First-principles data

AlYAs2 [#123] by PBEsol (remark: without LO-TO splitting) -> top optical phonon 238 cm-1
CuPt-ordered Ga2PAs by WC (remark: without LO-TO splitting) -> top optical phonon 357 cm-1
Al3PAs2 [#156] by PBEsol (remark: without LO-TO splitting) -> top optical phonon 431 cm-1
rock-salt lanthanum monotelluride by MACE-MPA-0 (machine-learned potential) (remark: without LO-TO splitting) -> top optical phonon 133 cm-1